* oxidation of the Si–H bond in the silicon cluster model SiH(SiH₃)₂–H by HO₂⁻ in aqueous solution, no further explicit waters, etchant at 1 mol/L: ωB97M-V/SMD//B3LYP-D4 (remark: this method missed its lab check; with so few waters the separated reactants lie too high, so the etchant seems too reactive) G(reactant complex) − G(separated reactants) at 25 °C 23.7 kJ mol⁻¹, Gibbs free energy of the product complex relative to the separated reactants at 25 °C -424.2 kJ mol⁻¹